DFT results

With r2SCAN, we obtain for a (110) slab of HoB₆ [Pm3̄m, no. 221] (half a plane of HoB₂ termination above 2 B) a work function φ of 3.91 eV. In the lab, HoB6 (Pm-3m) shows a work function of 3.42 eV (Richardson constant 13.9 A/cm2K2).
Calculations on a (001) slab of Cr₃GeC [Cmcm, no. 63] (Cr termination above C) with r2SCAN yield a work function φ of 4.44 eV.
Calculations on Ge₅Te₆ [R3̄m, no. 166] with r2SCAN+rVV10 yield a relaxation strain of the exfoliated layer of -0.3 %, a bulk layer spacing d of 20.70 angstrom and a min. interlayer contact length of 3.91 angstrom.
With r2SCAN with HSE06 band edges, we obtain for Li on Zn's site in CuZn2AlSe4 [I-42m] (in the growth that favours it most) a ΔHf (EF = E_VBM + Eg/2) of 0.00 eV.
With r2SCAN+rVV10, we obtain for Rb₂NpI₆ [R3̄, no. 148] an absolute local spin moment on Np including SOC of 2.99 μ_B.
With r2SCAN, we obtain for a (100) slab of Ba₂ReO₅ [Pnma, no. 62] (BaO₂ (out of BaReO₂) termination above O, Re (out of BaReO₂) and BaO) a magnetic moment within the atomic spheres of the uppermost Re atoms of 0.08 μ_B.
Calculations on Sr3W2O9 [C2/c] with r2SCAN yield an E_form of -2.92 eV per atom.
With r2SCAN, we obtain for a (101̄0) slab of BaB₁₂H₁₂ [P31c, no. 159] (H (out of BH₂) termination above half a plane of H, BH (out of BH₂) and BH) an outward relaxation of surface H atoms relative to the slab center of -0.02 angstrom.
Calculations on Mg on Sb's site in SbP5O14 [Pnma] (in the growth that favours it most) with r2SCAN with HSE06 band edges (remark: further charges may be stable) yield a defect formation energy at the valence band maximum (q = 0) of 1.83 eV and a defect formation energy at the valence band maximum (q = -1) of 3.60 eV.
Calculations on a (001) slab of Li₄Ce₃Ge₄ [Immm, no. 71] (2 Li termination above Ge and, on the other side, Ce termination above CeGe₂) with r2SCAN yield an average surface formation energy of 1.13 J/m² and an average tensile surface stress (τ11 + τ22)/2 of 0.3 N/m.
With r2SCAN, we obtain for the (0001) surface of Li3SrMnN3 [R-3] (ending in 3 Li over 3 N) a surface energy per unit area of 0.59 J/m².
Calculations on the complex formed by Sc on the Hf site and Sr on the Hf site (ScHf–SrHf) in m-HfO₂ with HSE06 (remark: the host may rearrange around Sc_Hf–Sr_Hf(0)) yield a total spin moment for q = 0 of 1 μ_B.
With r2SCAN, we obtain for a (112) slab of U₄Al₇Si₅ [I4/mmm, no. 139] (U₄Al₇Si₅ termination above U₄Al₇Si₅) an azimuthally averaged tensile surface stress of -0.5 N/m.
Calculations on the complex formed by substitutional Bi and O at an interstitial site (Bi_Ge–Oᵢ) in diamond-cubic Ge with HSE06 (remark: the host may rearrange around Bi_Ge–O_i(-1)) yield a transition level ε(+1/-1) measured from the VBM of 0.73 eV and a transition level ε(+1/-1) measured down from the CBM of 0.02 eV.
Calculations on a (101) slab of Si₂BAs [I4̄2d, no. 122] (half a plane of Si termination above As, from the bulk band edges) with HSE06 yield an ionization potential of 5.15 eV.
With HSE06, we obtain for Ga on Ge's site in BaGeF6 [R-3m] (remark: further charges may be stable) a transition level ε(0/-1) measured from the VBM of 1.11 eV and a transition level ε(0/-1) measured down from the CBM of 7.46 eV.
With HSE06, we obtain for Zr on the K site (ZrK) in K₂ZrGe₂O₇ [C2/c, no. 15] a transition level ε(+3/+1) measured from the VBM of 2.76 eV, a transition level ε(+3/+1) measured down from the CBM of 3.18 eV, a transition level ε(+1/-3) measured from the VBM of 4.70 eV and a transition level ε(+1/-3) measured down from the CBM of 1.24 eV.
Calculations on a (100) slab of CuPSe [Pnma, no. 62] (Se termination above Cu) with r2SCAN yield a surface energy per unit area of 0.38 J/m².
Calculations on Ba on the K site (BaK) in moskvinite-(Y) (KNa₂YSi₆O₁₅) (at the chemical potential limit most favorable to the defect) with r2SCAN with HSE06 band edges (remark: further charges may be stable) yield a defect formation energy at the valence band maximum (q = +1) of -4.44 eV and a defect formation energy at the valence band maximum (q = -1) of 8.64 eV.
Calculations on a missing O atom (VO) in YSc₃O₆ [Ia3̄, no. 206] with r2SCAN with HSE06 band edges (remark: further charges may be stable) yield a spectral width of the emission at T = 300 K (h⁺ capture, initial q = +1) of 0.68 eV.
With r2SCAN with HSE06 band edges, we obtain for La on Sr's site in Sr2ScGaO5 [Ima2] (in the growth that favours it most) a ΔHf (EF = E_VBM + Eg/2) of -0.49 eV.
Calculations on the (010) surface of Ba2MnO3 [C2/c] (ending in 2 Ba over 2 O) with r2SCAN+U yield an ESS − EV (filled surface states) of 0.34 eV and an azimuthally averaged tensile surface stress of 1.4 N/m.
Calculations on the (100) surface of HoHg [Pm-3m] (ending in half a plane of Hg over Ho) with r2SCAN yield an azimuthally averaged tensile surface stress of 0.8 N/m.
Calculations on a (110) slab of zinc-blende SiC (SiC termination above SiC) with r2SCAN yield an ESS − EV (filled surface states) of 0.54 eV, a surface LUMO depth below the bulk conduction band minimum of 0.57 eV and an azimuthally averaged tensile surface stress of -0.8 N/m.